Computed values

With r2SCAN, we obtain for triclinic NbAgO4 (P-1) a magnetic moment per atom of 0.00 μB per atom.
Calculations on cubic Sc2SbSe (Fd-3m) with r2SCAN yield a magnetic moment per atom of 0.00 μB per atom.
Calculations on orthorhombic LaCa5Ge3 (010) (Imm2) with r2SCAN yield a work function of 2.30 eV.
With r2SCAN, we obtain for Cu18BeO (R3m) a computed band gap of 0.00 eV.
Calculations on orthorhombic Ir2GaO6 (010) (Cmmm) with r2SCAN yield a specific surface energy of 0.77 J m⁻².
With r2SCAN, we obtain for tetragonal HgAgPd4Y (I-4m2) a formation energy per atom of -0.46 eV per atom.
With r²SCAN+rVV10, we obtain for δ-BiBO a modulus of elasticity in shear of 118 GPa and a Young's modulus E of 283 GPa.
Calculations on monoclinic TaS5 (010) (P2_1/m) with r²SCAN+D4 (remark: perhaps lowered by a distortion) yield a specific surface energy of 0.27 J m⁻².